First-principles data

Compound & Space group & System & Functional & Calculated smallest direct gap [eV] \\
\hline
BaLuO$_6$I & P312 & - & DFT-HSE06 & 4.118 \\
CsZnTlF$_4$ & I4mm & +3% strain along [001], no Poisson relaxation & DFT-HSE06 & 5.685 \\